DFT results

We ran r²SCAN on a (001)-oriented surface of Ba<sub>2</sub>InIrO<sub>6</sub> (barium indium iridium oxide) (C2/m, No. 12) (terminated by half a layer of In, with O beneath) and found that its tensile surface stress averaged over directions is 0.3 N/m.

We ran r²SCAN on a (10-11)-oriented surface of Mg<sub>2</sub>B (magnesium boride) (P-3m1, No. 164) (Mg-terminated, with Mg and B beneath) and found that its work function is 3.69 eV.

We ran r²SCAN with HSE06 band edges on Va<sub>In</sub> in InGa<sub>2</sub>N<sub>3</sub> (indium gallium nitride) (Cmc2<sub>1</sub>, No. 36) (remark: further charges may be stable) and found that its unpaired electrons (charge +3) is 0.00, its unpaired electrons (charge 0) is 3, its unpaired electrons (charge -1) is 2, its unpaired electrons (charge -2) is 1 and its unpaired electrons (charge -3) is 0.00.

We ran r²SCAN on a (11-21)-oriented surface of intermetallic NdCuIn (P-62m, No. 189) (terminated by half a layer of CuIn, with Nd beneath and, on the other side, terminated by half a layer of CuIn, with 2 Cu beneath) and found that its mean surface energy is 1.14 J/m² and its mean tensile surface stress averaged over directions is 0.9 N/m.

When a (001)-oriented surface of BaMg<sub>2</sub>Se<sub>3</sub> (barium magnesium selenide) (Immm, No. 71) (BaSe-terminated, with Mg beneath, from the bulk band edges) is calculated with HSE06, the ionization energy is 4.68 eV.

When Mg<sub>B</sub>–Mg<sub>B</sub> in hexagonal BN is calculated with r²SCAN (remark: Mg_B–Mg_B can rearrange into a lower defect), the metastable transition level above valence band (0/-1) is 2.36 eV and the metastable transition level above valence band (-1/-2) is 2.55 eV.

When InMoO4 (P21/c) is calculated with r²SCAN+U, the magnetic moment is 0.17 μB per atom.

We ran r²SCAN+rVV10 with HSE06 band edges on O vacancy in C12H10Dy2O16 (P-1) (site 2i at 0.02 0.82 0.51, in equilibrium with the phases into which the crystal would decompose) and found that its formation energy with Fermi level in mid gap is 1.54 eV.

We ran HSE06 on P on Si's site next to P on Si's site in zinc-blende SiGe (F-43m) (an ordered alloy) (remark: P_Si–P_Si can rearrange into a lower defect; P_Si(+1) can rearrange into a lower defect) and found that its binding energy (positive if they attract) (P_Si(+1) + P_Si(+1) + e⁻ → P_Si–P_Si(+1)) is -0.11 eV.

When a (100)-oriented surface of orthorhombic Bi<sub>2</sub>S<sub>3</sub> (S-terminated, with Bi beneath, from the bulk band edges) is calculated with r²SCAN+rVV10, the electron affinity is 4.17 eV.

We ran r²SCAN+rVV10 on a (30-2)-oriented surface of Tl<sub>2</sub>PbGeS<sub>4</sub> (P2<sub>1</sub>/c, No. 14) (terminated by S (out of TlPbGeS<sub>3</sub>), with half a layer of TlS, Tl<sub>0.5</sub>Pb<sub>0.5</sub>Ge<sub>0.5</sub>S<sub>0.5</sub> (out of TlPbGeS<sub>3</sub>), Tl<sub>0.5</sub>Pb<sub>0.5</sub>Ge<sub>0.5</sub>S<sub>2.5</sub> (out of TlPbGeS<sub>3</sub>), half a layer of TlS, TlS, TlPbGeS<sub>2</sub> (out of TlPbGeS<sub>3</sub>) and TlPbGeS<sub>3</sub> beneath, from the bulk band edges) and found that its ionization energy is 5.59 eV.

We ran r²SCAN on a (10-10)-oriented surface of BaZn<sub>3</sub>ScGaO<sub>7</sub> (P6<sub>3</sub>mc, No. 186) (terminated by 2 O, with BaZnScO beneath, from the bulk band edges) and found that its ionization energy is 5.65 eV.